With HSE06 on r2SCAN geometries, we obtain for a Ga atom (neighbours O at 1.84, 1.85, 1.87 and 1.93 Å; nearest metal Ga at 2.72 Å; 4.49 Å from the defect) at an O vacancy (charge +1; the missing O was bonded to 1 In and 2 Ga; nearest metals Ga at 2.2 Å, In at 2.3 Å, Ga at 2.9 Å, In at 2.9 Å and Zn at 3.6 Å) in InGaZnO4 in the amorphous phase (remark: a learned potential made the glass; this form is never the stable one in HSE06) a net s spin on the atom (in its PAW sphere) of 0.003 electrons, a net p spin on the atom (in its PAW sphere) of 0.004 electrons and a net d spin on the atom (in its PAW sphere) of 0.001 electrons.